Simulation summary

Formula  Space group  Case  Theory  Remark  Energy of formation [eV]
trigonal Ni$_{6}$BSi$_{2}$  #157  neutral vacancy on the Si sublattice, relative to the pure elements, supercell of 27 atoms  AM05  doubtful: it includes the strain energy of another functional's geometry  3.38
monoclinic Ga$_{2}$In$_{6}$As$_{7}$Sb  #8  neutral Sb-on-In antisite (site 3 of 6), relative to the pure elements, supercell of 48 atoms  PET-OMat-S+D3(BJ) (machine-learned potential)  -  1.55
tetragonal Rh$_{12}$Zr$_{3}$Sc  #123  neutral Zr-on-Rh antisite (site 4 of 5), relative to the pure elements, supercell of 32 atoms  vdW-DF3-opt1  doubtful: it includes the strain energy of another functional's geometry  -0.44
RbNaMg2P2  P4mm  neutral P vacancy (site 1 of 2), 24-atom cell, from the pure elements  MACE-MPA-0 (machine-learned potential)  -  2.64
monoclinic In$_{8}$Cu$_{4}$Ca  #12  neutral vacancy on the In sublattice (site 4 of 4), relative to the pure elements, supercell of 26 atoms  DFT-PBEsol  -  -0.07
tetragonal AlPd$_{4}$Mg$_{3}$  #139  neutral Al-on-Pd antisite, relative to the pure elements, supercell of 32 atoms  rev-vdW-DF2  doubtful: it includes the strain energy of another functional's geometry  1.50
Pt2AgGa2  P4/mbm  neutral Pt vacancy, 30-atom cell, from the pure elements  rev-vdW-DF2  doubtful: it includes the strain energy of another functional's geometry  1.30
Hf2CSe  P63/mmc  neutral Hf vacancy, 32-atom cell, from the pure elements  DFT-PBEsol  -  4.20
monoclinic AgLaCaSe$_{3}$  #11  neutral vacancy on the Ag sublattice, relative to the pure elements, supercell of 24 atoms  DFT-PBEsol  -  0.95
orthorhombic LiRbBr$_{2}$  #71  neutral vacancy on the Li sublattice, relative to the pure elements, supercell of 40 atoms  SevenNet-0 (machine-learned potential)  -  2.26
monoclinic SnInAg  #10  neutral vacancy on the Sn sublattice, relative to the pure elements, supercell of 24 atoms  r²SCAN+rVV10  -  0.60
Hf2CrMn3  R-3m  neutral Cr vacancy, 24-atom cell, from the pure elements  DFT (r2SCAN)  doubtful: it includes the strain energy of another functional's geometry  3.00
Re4Al11  P-1  neutral Al vacancy (site 4 of 6), 30-atom cell, Re-rich  r²SCAN+D3(BJ)+SOC  doubtful: it includes the strain energy of another functional's geometry  2.27
monoclinic Ni$_{3}$NbTi$_{4}$Ge$_{4}$  #6  neutral vacancy on the Ni sublattice (3-fold site), relative to the pure elements, supercell of 24 atoms  hybrid DFT (HSE06)  doubtful: it includes the strain energy of another functional's geometry  1.98
In2Ga3PSb4  Cm  neutral Sb vacancy (next to 3 Ga and 1 In), 30-atom cell, from the pure elements  vdW-DF-cx  doubtful: it includes the strain energy of another functional's geometry  1.85
trigonal Ga$_{2}$Fe$_{6}$B  #157  neutral Fe-on-Ga antisite, relative to the pure elements, supercell of 27 atoms  MACE-MPA-0 (machine-learned potential)  -  0.85